Computed values

We ran DFT-r2SCAN on the F-43m phase of AlSb with Sn-for-Al substitution at 6.25% of the Al positions (doping level 1.1×10²¹ cm⁻³) (periodic array of neutral dopants, at the undoped r2SCAN+rVV10 lattice, no spin-orbit coupling) (remark: not checked against measurements; its carriers are neither clearly free nor bound) and found that its valence-band shift ΔEv relative to the undoped crystal, aligned at the host cores is -0.043 eV, its Bloch character retained by the valence band edge is 98 % and its projection of the VBM state onto Sn is 1.7 %.
We ran HSE06 on r2SCAN+rVV10 geometries on wurtzite AlN with Zn on 16.7% of the cation sites and Si on 16.7% of the cation sites ((0001) film at +1% biaxial strain, one quasi-random Al32Zn8Si8N48 cell, uniform polarization reversal through the layered hexagonal structure) (remark: not checked against measurements) and found that its energy barrier to polarisation reversal, ΔEb is 446.5 meV per formula unit.
When Mo adatom at a close-packed Pt(100) step is calculated with RPBE (remark: the same calculation in r2SCAN+rVV10 missed its lab check on barriers; the adatom is metastable, as it's lower once it enters or rearranges the surface; it may sink or react before it hops; functionals disagree on its spin), the upper-terrace surface diffusion activation energy, hop mechanism is 1.622 eV, the ledge diffusion barrier, hopping at the foot of the step is 1.004 eV, the hopping barrier for interlayer transport down the step, measured from the upper-edge site is 1.637 eV, the Schwoebel barrier for hopping over the step edge (descent saddle less terrace saddle) is 0.247 eV, the interlayer diffusion barrier by the exchange (push-out) mechanism, from the upper step edge is 0.144 eV and the Ehrlich–Schwöbel barrier via atomic exchange (saddle-point energy at the step minus that on the terrace) is -1.247 eV.
When a tetragonal P4mm KNbO3(001) slab between two VN(001) contacts held at the same potential (16 cation planes thick, ending in NbO2 below and KO above, rock-salt VN strained to fit the film, started as one domain, polarized away from the top interface) is calculated with PBEsol on r2SCAN+rVV10 geometries (remark: the same calculation in HSE06 missed its lab check; sensitive to the k-mesh; carriers spilled into the film in r2SCAN+rVV10, so barriers and fields reflect a pinned band edge, not the interface), the electron SBH at the interface on the tail side of the polarization vector is -0.52 eV, the EC − EF at the interface that the polarisation points towards is -0.31 eV, the Schottky barrier for holes ΦBp (P away from the contact) is 2.07 eV and the Schottky barrier for holes ΦBp (P toward the contact) is 1.86 eV.